Simulation summary

compound & space group & system & method & remark & result \\
\hline
Mn (manganese) & R-3m, no. 166 & under 15 GPa pressure & MEAM (force field) & - & lowest zone-centre optic mode frequency (negative when imaginary) 82.87 cm⁻¹ \\
Ni$_{2}$Al$_{3}$ & Immm, no. 71 & (100) plane strained biaxially by +1% & PBEsol & - & lowest zone-centre optic mode frequency (negative when imaginary) 85.18 cm⁻¹ \\
SnMnF$_{6}$ & Fm-3m, no. 225 & - & r2SCAN & not the ground state; doubtful: two programs disagree under PBEsol & lowest zone-centre optic mode frequency (negative when imaginary) -43.33 cm⁻¹ \\
CdMgSeTe & I212121 & - & r2SCAN & - & lowest zone-centre optic mode frequency (negative when imaginary) 47.43 cm⁻¹; mean clamped-ion dielectric constant 5.655; κ$_{l}$,avg (300 K) 4.292 W/m·K; mean κ$_{lat}$ of the monoisotopic crystal at T = 300 K 4.391 W/m·K; orientationally averaged refractive index in the long-wavelength limit 2.378 \\
AgLu$_{3}$O$_{6}$ & P-1, no. 2 & - & HSE12 & - & lowest zone-centre optic mode frequency (negative when imaginary) 95.83 cm⁻¹ \\
akimotoite (magnesium metasilicate) & R-3, no. 148 & - & PET-OMat-S (machine-learned potential) & - & lowest zone-centre optic mode frequency (negative when imaginary) 267.0 cm⁻¹ \\
Ga$_{4}$Ni$_{3}$CoGe$_{4}$ & I-42m, no. 121 & -2.4% uniaxial deformation along [110] & r2SCAN & - & lowest zone-centre optic mode frequency (negative when imaginary) 94.62 cm⁻¹ \\
Al$_{4}$NAs$_{3}$ & Amm2, no. 38 & - & r2SCAN & - & lowest zone-centre optic mode frequency (negative when imaginary) 63.13 cm⁻¹ \\